* La2Ir3Ge (R-3m, No. 166): DFT (r2SCAN) mean interband ε″ (800–2500 nm) 43
* ordered PdIn0.25Ga0.75 (R3, No. 146): DFT (r2SCAN) mean interband ε″ (800–2500 nm) 30
* Ir4ZnAl3 (R-3m, No. 166): DFT (r2SCAN) mean interband ε″ (800–2500 nm) 15
* ScSnTe3 (P21/m, No. 11): r2SCAN+rVV10 mean interband ε″ (800–2500 nm) 11